Simulation summary

[rev-vdW-DF2] NbS (No. 156), Hf atom occupying a Nb lattice site, 1 in every 18 substituted (remark: doubtful: it includes the strain energy of another functional's geometry): substitution energy E_sub = -1.19 eV
[PBEsol] Ca₄NiO₆ (No. 167), Sc atom occupying a Ca lattice site (8-fold site), Sc doping level: 6.25%: calculated gap between the highest occupied and lowest unoccupied levels = 0.000 eV
[HSE06] MgSc₂VO₆ (No. 1), neutral interstitial vanadium, 30-atom supercell: displacement d_max of the most displaced host atom = 0.440 Å
[WC] chalcopyrite LiGaSe₂ (remark: doubtful: it includes the strain energy of another functional's geometry): formation energy from the elements = -0.92 eV per atom
[vdW-DF3-opt1] Nb₂IrPdSi₂(010) surface (No. 26), film thickness 22.0 Å: E_vac − E_F = 4.61 eV
[TM] SnNi₃S₂Se₂ (No. 5): DOS within ~0.4 eV of E_F = 0.787 states/eV per atom
[HSE12s] ScInGa2N4 (R-3m), neutral Sc vacancy, 32-atom cell: calculated widest band gap in the vicinity of the Fermi level = 1.780 eV, calculated gap between the highest occupied and lowest unoccupied levels = 0.000 eV, total magnetic moment per cell = 2.995 μ_B, largest local magnetic moment (spin contribution) = 0.249 μ_B
[HISS] stannite-type Cu₂ZnSiTe₄: calculated widest band gap in the vicinity of the Fermi level = 1.508 eV, calculated gap between the highest occupied and lowest unoccupied levels = 1.508 eV; vs experimental value: band gap 1.47 eV (tetragonal)
[SevenNet-l3i5 (machine-learned potential)] γ-MoC (No. 187): incompressibility = 368 GPa
[PBEsol] Y5Ni2Bi (Fmmm), neutral Ni interstitial, 32-atom cell: DOS within ~0.4 eV of E_F = 0.965 states/eV per atom
[PBEsol] Au3Ag2In3 (P63/mcm) (remark: without LO-TO splitting): highest optical phonon frequency at Γ = 180 cm-1
[r2SCAN] K₂AlF₆, (101̄0) slab, thickness: approx. 10 Å, indexing: ordered cell: E_vac − E_F = 7.79 eV
[r2SCAN] AsP₃ (No. 146), Si atom occupying an As lattice site, 1 in every 18 substituted: substitution energy E_sub = 0.82 eV
[HSE06] ordered Mg₀.₇₅Zn₀.₂₅Ga (No. 2), neutral Zn antisite on the Ga site, 32-atom supercell: DOS within ~0.4 eV of E_F = 0.294 states/eV per atom
[r²SCAN+rVV10] TaCo₂Te₃ (No. 11): avg. interlayer spacing = 6.939 Å
[r2SCAN] Cr4AlTe8 (F-43m), (001) surface, 11.1 Å film: DOS within ~0.2 eV of E_F = 0.224 states/eV per atom, spin polarization near the Fermi level = 66.81 %, largest local magnetic moment (spin contribution) = 3.267 μ_B